crystal  symmetry  case  method  remark  result
CaSeO4  I41/a  interstitial Ca  r2SCAN with HSE06 band edges  further charges may be stable  zero-phonon line energy E_ZPL for capture of a hole by the defect with charge 0 3.32 eV; lattice reorganization energy λ (h⁺ capture, initial q = 0) 1.41 eV; avg. phonon energy (h⁺ capture at q = 0) 42 meV; lower bound to the Huang-Rhys S factor for hole capture at a centre in charge state 0 33.8; crossing-point barrier for nonradiative multiphonon hole capture by the center in charge state 0 0.64 eV; peak emission energy E_em for hole capture at charge 0 (if radiative) 1.90 eV
Ge1 Pd1 S3  C2/m, monoclinic  interstitial Ge  r2SCAN+rVV10 with HSE06 band edges  further charges may be stable  ZPL of the conduction-band-to-defect transition (initial charge state +1) 1.16 eV; Franck–Condon shift for electron capture at charge +1 0.22 eV; mean energy of the phonons coupled to electron capture by a center of charge +1 24 meV; photoluminescence peak energy for radiative recombination of a conduction-band electron with the defect in charge state +1 0.94 eV; emission FWHM at 300 K for electron capture in charge state +1 0.26 eV
indium phosphide (InP)  -  Cu-on-In substitution  HSE06  further charges may be stable  zero-phonon line energy E_ZPL for capture of a hole by the defect with charge -2 0.71 eV
VO(PO4)  P4/n  interstitial V  r2SCAN+rVV10 with HSE06 band edges  further charges may be stable  zero-phonon line energy E_ZPL for capture of a hole by the defect with charge +2 1.60 eV; lattice reorganization energy λ (h⁺ capture, initial q = +2) 0.75 eV; avg. phonon energy (h⁺ capture at q = +2) 62 meV; crossing-point barrier for nonradiative multiphonon hole capture by the center in charge state +2 0.24 eV; peak emission energy E_em for hole capture at charge +2 (if radiative) 0.85 eV; emission FWHM at 300 K for hole capture in charge state +2 0.56 eV
double perovskite lanthanum zinc titanate  -  vanadium-on-Zn substitution  r2SCAN with HSE06 band edges  further charges may be stable  ZPL of the conduction-band-to-defect transition (initial charge state +3) 2.62 eV; Franck–Condon shift for electron capture at charge +3 0.81 eV; mean energy of the phonons coupled to electron capture by a center of charge +3 71 meV; HR factor S, lower limit (e⁻ capture, charge state +3) 11.4; classical ΔE_b for nonradiative electron capture at charge +3 1.01 eV; photoluminescence peak energy for radiative recombination of a conduction-band electron with the defect in charge state +3 1.81 eV
stannite-type copper cadmium tin sulfide  -  vacancy on the Cu sublattice  DD-RSH-CAM  -  ZPL of the conduction-band-to-defect transition (initial charge state 0) 0.86 eV; Franck–Condon shift for electron capture at charge 0 0.16 eV; mean energy of the phonons coupled to electron capture by a center of charge 0 32 meV; photoluminescence peak energy for radiative recombination of a conduction-band electron with the defect in charge state 0 0.70 eV; emission FWHM at 300 K for electron capture in charge state 0 0.23 eV
Bi2 O7 Sr2  Imma, orthorhombic  interstitial Bi  r2SCAN with HSE06 band edges  -  zero-phonon line energy E_ZPL for capture of a hole by the defect with charge +4 0.93 eV; lattice reorganization energy λ (h⁺ capture, initial q = +4) 0.33 eV; avg. phonon energy (h⁺ capture at q = +4) 57 meV; lower bound to the Huang-Rhys S factor for hole capture at a centre in charge state +4 5.7; crossing-point barrier for nonradiative multiphonon hole capture by the center in charge state +4 0.28 eV; peak emission energy E_em for hole capture at charge +4 (if radiative) 0.61 eV
Ba1 F7 Ta1  Pa-3, cubic  W-on-Ta substitution  r2SCAN with HSE06 band edges  -  zero-phonon line energy E_ZPL for capture of a hole by the defect with charge 0 5.13 eV; lattice reorganization energy λ (h⁺ capture, initial q = 0) 1.33 eV; avg. phonon energy (h⁺ capture at q = 0) 65 meV; lower bound to the Huang-Rhys S factor for hole capture at a centre in charge state 0 20.5; crossing-point barrier for nonradiative multiphonon hole capture by the center in charge state 0 2.70 eV; peak emission energy E_em for hole capture at charge 0 (if radiative) 3.80 eV
Ba1 O9 Te1 W2  P21, monoclinic  Te antisite on the W site, 2a position with (x, y, z) = (0.28, 0.52, 0.26)  r2SCAN with HSE06 band edges  -  zero-phonon line energy E_ZPL for capture of a hole by the defect with charge -2 2.81 eV; crossing-point barrier for nonradiative multiphonon hole capture by the center in charge state -2 0.38 eV; peak emission energy E_em for hole capture at charge -2 (if radiative) 1.44 eV
cesium tetraazidopalladate(II) (Cs2Pd(N3)4)  P21/c, monoclinic  O-on-N substitution, on the 4e position, fractional coordinates 0.23, 0.52, 0.08  r2SCAN with HSE06 band edges  -  zero-phonon line energy E_ZPL for capture of a hole by the defect with charge 0 1.56 eV
Ba1 Hf1 N2  P4/nmm, tetragonal  vacancy on the Hf sublattice  r2SCAN with HSE06 band edges  -  zero-phonon line energy E_ZPL for capture of a hole by the defect with charge -1 1.37 eV; lattice reorganization energy λ (h⁺ capture, initial q = -1) 0.62 eV; avg. phonon energy (h⁺ capture at q = -1) 78 meV; crossing-point barrier for nonradiative multiphonon hole capture by the center in charge state -1 0.23 eV; peak emission energy E_em for hole capture at charge -1 (if radiative) 0.75 eV; emission FWHM at 300 K for hole capture in charge state -1 0.54 eV
Ga1 La2 N3  C2/c, monoclinic  N antisite on the Ga site  r2SCAN with HSE06 band edges  further charges may be stable  zero-phonon line energy E_ZPL for capture of a hole by the defect with charge -1 1.34 eV
silicon (Si)  -  interstitial Mo  HSE06  -  ZPL of the conduction-band-to-defect transition (initial charge state +1) 0.78 eV; Franck–Condon shift for electron capture at charge +1 0.09 eV; mean energy of the phonons coupled to electron capture by a center of charge +1 37 meV; photoluminescence peak energy for radiative recombination of a conduction-band electron with the defect in charge state +1 0.69 eV; emission FWHM at 300 K for electron capture in charge state +1 0.17 eV
magnesium selenate (MgSeO4)  Pnma, orthorhombic  C-on-O substitution, Wyckoff position 8d at (0.12, 0.05, 0.33)  r2SCAN with HSE06 band edges  -  ZPL of the conduction-band-to-defect transition (initial charge state +2) 3.12 eV
zinc hexafluorostannate (ZnSnF6)  R-3, rhombohedral  Sb-on-Sn substitution  r2SCAN with HSE06 band edges  further charges may be stable  zero-phonon line energy E_ZPL for capture of a hole by the defect with charge -1 5.04 eV
Ba5Pt2O9  P321  Cl on O's site, site 6g at 0.18 0.49 0.03  r2SCAN with HSE06 band edges  -  ZPL of the conduction-band-to-defect transition (initial charge state 0) 1.85 eV